DFT results

compound & symmetry & system & functional & remark & γ$_{surf}$ [J/m^2] & experiment \\
\hline
iron sesquioxide & R$\bar{3}$c, #167 & (0001) surface plane, film 6.6 angstroms in thickness & DFT-PBEsol & doubtful & 1.4 & Fe2O3 (haematite, R-3c): mean surface energy = 1.357 J/m² (surface free energy in vacuo) \\